Computed values

When a sheet of CuF2 (strained +2.4% along both in-plane axes) is calculated with r2SCAN, the valence band maximum below the vacuum level is 8.05 eV.

We ran PBE on CrW3NbN5 (P3m1) (-1% biaxial strain parallel to (0001)) and found that its calculated electronic band gap is 0.00 eV.